the reaction SiH2Cl2* → SiH2Cl* + Cl* on Co/Si-terminated CoSi(100) precovered with 2.6 acac per nm² (1.56 nm² cell, acac: acetylacetonate) was studied in harmonic transition-state theory on RPBE//rev-vdW-DF2 (remark: the barrier may be too low, as DFT didn't follow the whole path), where its log10 of the backward rate constant in s⁻¹ (300 °C, per site at unit coverages) equals 0.0 and its log10 of the reaction probability per collision from the gas (300 °C, if the layer doesn't block it) equals -19.5.

Within harmonic transition-state theory on optB88-vdW//rev-vdW-DF2, the surface reaction Mo(PF3)2_ads → Mo(PF3)_ads + PF3_ads on Mo5Si3(110), Si termination (remark: the same calculation in rev-vdW-DF2 missed its lab check on barriers; a ligand is bound by another atom than usual; an earlier saddle may be higher) is found to have a log10 of the backward rate constant in s⁻¹ (300 °C, per site at unit coverages) of 1.3.

Within harmonic transition-state theory on optB88-vdW//rev-vdW-DF2, Si3H8* → SiH3SiH2* + SiH3* on the Ni/Si-terminated NiSi(111) surface with 0.6 iPr-dad nm⁻² preadsorbed (1.54 nm² cell, iPr-dad: 1,4-diisopropyl-1,4-diazabutadiene) (remark: the same calculation in rev-vdW-DF2 missed its lab check on clean surfaces' barriers; a lower path, on which other bonds change too, may exist) is found to have a log10 of the backward rate constant in s⁻¹ (300 °C, per site at unit coverages) of -7.6 and a log10 of the reaction probability per collision from the gas (300 °C, if the layer doesn't block it) of -5.3.

the breakup of surface-bound SiCl2I2 into an adsorbed SiClI2 fragment and one chlorine adatom on the scandium/silicon-terminated (010) face of ScSi (c the shortest axis, b the longest) was studied in harmonic transition-state theory on RPBE//rev-vdW-DF2 (remark: a lower path, on which other bonds change too, may exist; it probably has a faster way to split; only an estimate, as no saddle converged; a reactant or product has no intact minimum), where its log10 of the backward rate constant in s⁻¹ (300 °C, per site at unit coverages) equals -16.3.

Within harmonic transition-state theory on RPBE//rev-vdW-DF2, the reaction Mo((CH3)3CN)2(N(CH3)2)2* → Mo((CH3)3CN)2(N(CH3)2)* + N(CH3)2* on Mo/Si-terminated tetragonal MoSi2(110) (remark: only an estimate, as no saddle converged) is found to have a log10 of the backward rate constant in s⁻¹ (300 °C, per site at unit coverages) of -4.0 and a log10 of the reaction probability per collision from the gas (300 °C) of -18.3.

HCOOH* → COOH* + H* on Ru(0001) with 2.9 trimethylenemethane units per nm² preadsorbed (1.02 nm² cell, tmm: trimethylenemethane) was studied in harmonic transition-state theory on RPBE//rev-vdW-DF2 (remark: the barrier may be far too high, as the top wasn't joined to the reactant; no saddle, as the path falls straight to the products), where its log10 of the backward rate constant in s⁻¹ (300 °C, per site at unit coverages) equals 4.4.

the decomposition of surface-bound CH3CH2I to surface-bound CH2CH2I and H on Mo(110) with 5.3 coadsorbed Br atoms per nm² (1.12 nm² cell) was studied in harmonic transition-state theory on optB88-vdW//rev-vdW-DF2 (remark: the same calculation in rev-vdW-DF2 missed its lab check on clean surfaces' barriers; the layer rearranges into a higher form than its reference, and a lower one may exist; an adsorbed state may be short-lived; the saddle is mainly another motion than the bond's breaking; further bonds break past the saddle), where its log10 of the backward rate constant in s⁻¹ (300 °C, per site at unit coverages) equals 12.9.

the reaction SiH2I2* → SiH2I* + I* on Si-terminated IrSi(011) (axes b < a < c) precovered with 2.5 CH2CHCH2 per nm² (1.57 nm² cell) was studied in harmonic transition-state theory on r²SCAN+rVV10//rev-vdW-DF2 (remark: the same calculation in rev-vdW-DF2 missed its lab check on clean surfaces' barriers; the saddle is mainly another motion than the bond's breaking), where its log10 of the backward rate constant in s⁻¹ (300 °C, per site at unit coverages) equals -14.7.

Within harmonic transition-state theory on rev-vdW-DF2, the reaction Ni(CH2CHCH2)(Cp)* + O* → Ni(CH2CHCH2)* + cyclo[CH(O)CHCHCHCH]* on Ni(111) (remark: this method missed its lab check on barriers; the path may rise further; only an estimate, as no saddle converged) is found to have a log10 of the backward rate constant in s⁻¹ (300 °C, per site at unit coverages) of 6.5.

CH3* → CH2* + H* on Si-terminated PtSi(011) (b < a < c) with 15.8 Si nm⁻² preadsorbed (1.58 nm² cell) was studied in harmonic transition-state theory on r²SCAN+rVV10//rev-vdW-DF2 (remark: the same calculation in rev-vdW-DF2 missed its lab check on clean surfaces' barriers; the surface itself rearranges; the layer rearranges into a lower form than its reference; an adsorbed state may be short-lived; the barrier may be too high, as the path starts above the reactants' lowest state; the search may have missed a lower arrangement of the layer), where its log10 of the backward rate constant in s⁻¹ (300 °C, per site at unit coverages) equals -5.5.

Within harmonic transition-state theory on optB88-vdW//rev-vdW-DF2, the reaction Pt(MeCp)(CH3)3* + O* → Pt(cyclo[C(CH2)CHCHCHCH])(CH3)3* + OH* on Pt(111) (remark: the same calculation in rev-vdW-DF2 missed its lab check on barriers; an adsorbate's ring lies on the surface, and has nearly left its metal) is found to have a log10 of the backward rate constant in s⁻¹ (300 °C, per site at unit coverages) of -2.0.

the reaction Si2H6* → 2 SiH3* on Ni-terminated δ-Ni2Si(100) (axes b < a < c) precovered with 5.7 CO per nm² (1.05 nm² cell) was studied in harmonic transition-state theory on RPBE//rev-vdW-DF2 (remark: the layer rearranges into a higher form than its reference, and a lower one may exist), where its log10 of the backward rate constant in s⁻¹ (300 °C, per site at unit coverages) equals 0.8 and its log10 of the reaction probability per collision from the gas (300 °C, if the layer doesn't block it) equals -8.0.

the reaction H2O2* → 2 OH* on Rh(111) precovered with 1.3 hfac per nm² (1.57 nm² cell, hfac: hexafluoroacetylacetonate) was studied in harmonic transition-state theory on optB88-vdW//rev-vdW-DF2 (remark: the same calculation in rev-vdW-DF2 missed its lab check on clean surfaces' barriers; the saddle is mainly another motion than the bond's breaking), where its log10 of the backward rate constant in s⁻¹ (300 °C, per site at unit coverages) equals -11.3.

Within harmonic transition-state theory on RPBE//rev-vdW-DF2, the reaction SiH2I2* → SiHI2* + H* on Si-terminated TaSi2(10-12) precovered with 7.9 CH3O per nm² (1.53 nm² cell) (remark: the surface itself rearranges; the layer rearranges into a lower form than its reference; the layer has a lower arrangement that the search missed; counts from the reactant's rearranged layer; the top may be too high, as its layer is in a higher form than the reactant's; the search may have missed a lower arrangement of the layer; may include a further rebuilding of the surface) is found to have a log10 of the backward rate constant in s⁻¹ (300 °C, per site at unit coverages) of 1.7.

the reaction SiH3Cl* → SiH3* + Cl* on Ru/Si-terminated CsCl-type RuSi(110) precovered with 14.4 Si per nm² (0.97 nm² cell) was studied in harmonic transition-state theory on RPBE//rev-vdW-DF2 (remark: the surface itself rearranges), where its log10 of the backward rate constant in s⁻¹ (300 °C, per site at unit coverages) equals -2.5.

Within harmonic transition-state theory on RPBE//rev-vdW-DF2, the reaction Ir(C2H4)2(Cp)* + O* → Ir(cyclo[CCHCHCHCH])(C2H4)2* + OH* on Ir(100) (remark: an adsorbate's ring lies on the surface, and has nearly left its metal; DFT didn't follow the whole path) is found to have a log10 of the backward rate constant in s⁻¹ (300 °C, per site at unit coverages) of -12.0.

the reaction Al(CH3CH(CH2)CH3)(MeCp)* → Al(CH3CH(CH2)CH3)* + (MeCp)* on Al-terminated D023-ZrAl3(110) was studied in harmonic transition-state theory on optB88-vdW//rev-vdW-DF2 (remark: the same calculation in rev-vdW-DF2 missed its lab check on barriers; no saddle, as the path falls straight to the products), where its log10 of the backward rate constant in s⁻¹ (300 °C, per site at unit coverages) equals 10.3.

H transfer from adsorbed SiH2I2 to the surface, leaving adsorbed SiHI2, on Si-terminated C54-TiSi2(111) already bearing 3.7 N(CH3)2 per square nanometer (1.36 nm² cell) was studied in harmonic transition-state theory on r²SCAN+rVV10//rev-vdW-DF2 (remark: the same calculation in rev-vdW-DF2 missed its lab check on clean surfaces' barriers; the layer rearranges into a higher form than its reference, and a lower one may exist), where its log10 of the backward rate constant in s⁻¹ (300 °C, per site at unit coverages) equals 0.5.

Al(CH3)3Cl(ads) → Al(CH3)3(ads) + Cl(ads) on the W(110) surface was studied in harmonic transition-state theory on RPBE//rev-vdW-DF2 (remark: only an estimate, as no saddle converged; further bonds break past the saddle), where its log10 of the backward rate constant in s⁻¹ (300 °C, per site at unit coverages) equals 11.7.

Within harmonic transition-state theory on optB88-vdW//rev-vdW-DF2, the reaction Al(C2H5)2(hfac)* → Al(C2H5)2* + hfac* on Al/Cu-terminated θ-CuAl2(101) (hfac: hexafluoroacetylacetonate) (remark: the same calculation in rev-vdW-DF2 missed its lab check on barriers; the surface itself rearranges; the path may rise further; only an estimate, as no saddle converged) is found to have a log10 of the backward rate constant in s⁻¹ (300 °C, per site at unit coverages) of 8.6.

Within harmonic transition-state theory on rev-vdW-DF2, the decomposition of surface-bound AlH(CH3)2 to surface-bound Al(CH3)2 and H on Al-terminated RuAl(100) bearing an EtCp precoverage of 2.5 per nm² (1.61 nm² cell) (remark: this method missed its lab check on clean surfaces' barriers; the layer rearranges into a higher form than its reference, and a lower one may exist; an adsorbed state may be short-lived; the search may have missed a lower arrangement of the layer) is found to have a log10 of the backward rate constant in s⁻¹ (300 °C, per site at unit coverages) of 9.0.